First-principles data

TiGe (Pnma)
functional: G0W0@r2SCAN
inelastic lifetime τ of 2 eV electrons in the G0W0 approximation: 4.6 fs
G0W0 electron inelastic mean free path at 2 eV: 0.8 nm
G0W0 electron inelastic mean free path at 5 eV: 0.5 nm
inelastic lifetime τ of 2 eV holes in the G0W0 approximation: 7.4 fs
hole IMFP at 2 eV (G0W0): 2.36 nm

yuanjiangite (AuSn)
functional: r2SCAN, with independent particles
Im(ñ) of the film at 248 nm: 1.85
refractive index n of the film at 248 nm: 0.98

Sc2V3O8 (C2, no. 5)
functional: DFT (r2SCAN)
computed E_gap: 0.49 eV

MnSO4 (Cmcm)
functional: r2SCAN+U
magnetization M: 0.00 Bohr magnetons per atom